Simulation summary

Calculations on an In atom (neighbours O at 2.09, 2.11, 2.12 and 2.22 Å; nearest metal Zn at 2.99 Å; 1.99 Å from the defect) with the most spin in its sphere at an O vacancy with one H 2.0 Å away (charge 0; as H on metal; the missing O was bonded to 2 In and 2 Zn; the metals nearest to the vacant site are Zn at 1.9 Å, In at 2.0 Å, In at 2.2 Å, Zn at 3.0 Å and Zn at 3.3 Å) in amorphous In-Zn mixed oxide with a molar In-to-Zn ratio of 1:2 with LAK on r²SCAN geometries (remark: a learned potential made the glass; it may ionize in a larger cell; this form is never the stable one in HSE06) yield a s-orbital spin population in the atom's PAW sphere of 0.050 electrons, a np↑ − np↓ within the atomic PAW sphere of 0.064 electrons and a d-orbital spin population in the atom's PAW sphere of 0.010 electrons. With hybrid DFT (HSE06), we obtain for a N_O center in zircon-type HfSiO₄ (spin magnetic moments of 1 and 0 μB in charge states 0 and -1, respectively) (remark: such values missed their lab check) an energy released on relaxing charge state 0 from the equilibrium geometry of charge state -1 to its own of 1.25 eV, a Huang–Rhys factor S for relaxation in charge state 0 from the geometry of charge state -1 of 32, an effective phonon energy ħΩ in charge state 0, along the 0/-1 configuration coordinate of 33 meV, an energy released on relaxing charge state -1 from the equilibrium geometry of charge state 0 to its own of 1.26 eV, a Huang–Rhys factor S for relaxation in charge state -1 from the geometry of charge state 0 of 30 and an effective phonon energy ħΩ in charge state -1, along the 0/-1 configuration coordinate of 35 meV.